ordered Mg₀.₅Cd₀.₅S (space group R3m, No. 160) ((0001) in-plane biaxial strain of -1%) was studied in PBE, where its theoretical smallest valence-to-conduction band gap at the same k-point equals 1.861 eV.
Within GFN1-xTB (tight binding), rutile (titanium(IV) oxide) ((001) in-plane biaxial strain of -0.75%) is found to have a theoretical smallest valence-to-conduction band gap at the same k-point of 1.471 eV. Experimentally, unstrained TiO2 (rutile, P42/mnm) has a smallest direct gap of 3.2 eV.
SnCO₄ (space group I-4, No. 82) ((001) in-plane biaxial strain of -1.2%) was studied in PBE0@PBE, where its theoretical smallest valence-to-conduction band gap at the same k-point equals 5.651 eV.
Within LDA, SnSi₂O₆ (space group C2, No. 5) is found to have a theoretical smallest valence-to-conduction band gap at the same k-point of 3.272 eV.
sinoite (disilicon dinitride oxide) ((001) in-plane biaxial strain of +3%, no out-of-plane cell relaxation) was studied in PBEsol, where its theoretical smallest valence-to-conduction band gap at the same k-point equals 4.441 eV.
Within HSE06, YbMg₂Sb₂ (space group P-3m1, No. 164) ((0001) in-plane biaxial strain of +0.75%) (remark: 4f levels left out) is found to have a theoretical smallest valence-to-conduction band gap at the same k-point of 1.859 eV.
Within HSE06@PBE, C₅HfN₈ (space group I-4, No. 82) is found to have a theoretical smallest valence-to-conduction band gap at the same k-point of 2.567 eV.
wurtzite beryllium selenide was studied in PBE, where its theoretical smallest valence-to-conduction band gap at the same k-point equals 3.946 eV. In the lab, BeSe (zincblende, F-43m) shows a smallest direct gap of 5.5 eV (direct gap at zone centre).
SrPbCl4 (space group R-3m) (+3% uniaxial strain along [11-20]) was studied in r2SCAN, where its theoretical smallest valence-to-conduction band gap at the same k-point equals 4.687 eV.
ordered Sc₀.₅In₀.₅N (space group R-3m, No. 166) was studied in TPSS, where its theoretical smallest valence-to-conduction band gap at the same k-point equals 2.561 eV.
ordered Sn₀.₅Ge₀.₅S₂ (space group P3m1, No. 156) was studied in GW (G₀W₀@PBE), where its theoretical smallest valence-to-conduction band gap at the same k-point equals 1.744 eV.
BiGaO3 (space group C2/m) was studied in vdW-DF-cx, where its theoretical smallest valence-to-conduction band gap at the same k-point equals 1.994 eV.
antifluorite disodium selenide ((110) in-plane biaxial strain of +2%, no out-of-plane cell relaxation) was studied in PBEsol+SOC, where its theoretical smallest valence-to-conduction band gap at the same k-point equals 1.779 eV.
Within PBEsol, caesium lead fluoride (space group Pm-3m, No. 221) (at the lattice parameters of CsCaF₃) is found to have a theoretical smallest valence-to-conduction band gap at the same k-point of 1.383 eV.
ordered Hf₀.₅Ti₀.₅O₂ (space group P-42₁m, No. 113) (+0.5% uniaxial deformation along [100]) was studied in B3LYP, where its theoretical smallest valence-to-conduction band gap at the same k-point equals 4.200 eV.
CdHfSi₂O₇ (space group C2, No. 5) ((100) in-plane biaxial strain of -2.4%) was studied in HSE06@PBE, where its theoretical smallest valence-to-conduction band gap at the same k-point equals 5.739 eV.
Within PBE+D4, H₄NF (space group P6₃mc, No. 186) is found to have a theoretical smallest valence-to-conduction band gap at the same k-point of 6.189 eV.
Within HSE06, Cd2TeSe (space group P-4m2) (-4.5% biaxial strain in the (001) plane) is found to have a theoretical smallest valence-to-conduction band gap at the same k-point of 1.153 eV.
B₂AlSb₃ (space group Imm2, No. 44) was studied in HSE06@PBE, where its theoretical smallest valence-to-conduction band gap at the same k-point equals 1.143 eV.
Within GW (G₀W₀@PBE), La2O3 (space group P6/mmm) (started as P-62m) is found to have a theoretical smallest valence-to-conduction band gap at the same k-point of 3.022 eV. In experiments on La2O3 (C-form, Ia-3), the optical gap is 5.6 eV (film, onset of strong absorption, UV absorption edge).
Within HSE06@PBE, ordered ZnSe₀.₅Te₀.₅ (space group P2, No. 3) is found to have a theoretical smallest valence-to-conduction band gap at the same k-point of 1.294 eV. Experiment gives ZnSe0.5Te0.5 (alloy, F-43m) a band gap of 2.12 eV.
beta-quartz germanium(IV) oxide was studied in PBE, where its theoretical smallest valence-to-conduction band gap at the same k-point equals 3.352 eV. Experimentally, GeO2 (rutile, P42/mnm) has an optical gap of 5.35 eV (direct-allowed transition).
Within HSE06@PBE, GaAl₂Sb₂As (space group Imm2, No. 44) ((001) in-plane biaxial strain of +0.5%) is found to have a theoretical smallest valence-to-conduction band gap at the same k-point of 1.198 eV.
Within PBE, CdSnSi₂O₇ (space group C2, No. 5) ((001) in-plane biaxial strain of -0.75%) is found to have a theoretical smallest valence-to-conduction band gap at the same k-point of 2.841 eV.
Within GW (G₀W₀@PBE), half-Heusler TiCoAs is found to have a theoretical smallest valence-to-conduction band gap at the same k-point of 2.165 eV.
In₄AlPAs₄ (space group Cm, No. 8) was studied in r2SCAN, where its theoretical smallest valence-to-conduction band gap at the same k-point equals 0.626 eV.
Pb₃ZrTi₂O₉ (space group Pm, No. 6) was studied in LDA, where its theoretical smallest valence-to-conduction band gap at the same k-point equals 2.164 eV.
cadmium monosulfide (space group P6₃mc, No. 186) (at the lattice parameters of CdSe) was studied in mBJ, where its theoretical smallest valence-to-conduction band gap at the same k-point equals 2.464 eV. In the lab, unstrained CdS (wurtzite, P63mc) shows a band gap of 2.42 eV (at Γ).
BaSrHfSnO₆ (space group Pmmm, No. 47) (+0.8% uniaxial deformation along [010]) was studied in PBE, where its theoretical smallest valence-to-conduction band gap at the same k-point equals 3.237 eV.
Sr₂ZrTiO₆ (space group I4/m, No. 87) (at 6 GPa) was studied in r2SCANh, where its theoretical smallest valence-to-conduction band gap at the same k-point equals 4.033 eV.
Within HSE06@PBE, zirconium orthogermanate (space group I4₁/a, No. 88) (+1.5% uniaxial deformation along [001]) is found to have a theoretical smallest valence-to-conduction band gap at the same k-point of 6.147 eV.
A free-standing 2D crystal of SnGeSb₄Se₄Te₄ was studied in HSE06@PBE (remark: doubtful: the step to a band edge, which was taken from another method's bands, may not hold here), where its theoretical smallest valence-to-conduction band gap at the same k-point equals 0.329 eV.